Within PET-OMAD-S (machine-learned potential), D0a TiCu3 (-1.5% uniaxial strain along [100], other dimensions held) (remark: without LO-TO splitting) is found to have a highest zone-center phonon of 288 cm-1.
Ta2AgCu in #99 was studied in LAK, where its formation energy equals 0.31 eV/atom.